First-principles data

r2SCAN with the coupling to phonons predicts that Cu3BeP2 [P-4m2] has a r2SCAN Sommerfeld coefficient of 6.71 mJ/(mol K²).